amorphous MoO3 with 4.1 OH per nm² (a model of molybdenum's native oxide), carrying the product of Ru(chd)(CO)3 → Ru(chd)(CO)2* + CO, reaction Ru(chd)(CO)2* + H2 → RuH(chd)(CO)2* + H* (with that H on an atom that held the fragment), surface cell area 1.46 nm², p = 10 Pa by transition-state theory on optB88-vdW//r2SCAN+rVV10 (remark: not checked against measurements; a spin crossing wasn't calculated; one patch of a glass that a learned potential made; the precursor's own reaction is doubtful; the product can fall back, so it assumes a further step that takes 1 s) → log10 of net reaction events per site per second at 150 °C, disregarding competing reactions -7.3, log10 of net reaction events per site per second at 250 °C, disregarding competing reactions -7.3, log10 of net reaction events per site per second at 350 °C, disregarding competing reactions -7.7, log10 of net reaction events per site per second at 450 °C, disregarding competing reactions -8.0
bare W(110) slab, dimethylbis(methylcyclopentadienyl)hafnium adsorbed on a full inhibitor layer of bis(dimethylamino)dimethylsilane (bound by SiMe2(NMe2)2 → SiC4H12N* + C2H6N*; 1.3 per nm²), A = 1.48 nm² per cell by r2SCAN+rVV10 (remark: not checked against measurements) → ΔE_ads for the molecularly adsorbed state (negative = stable) -0.70 eV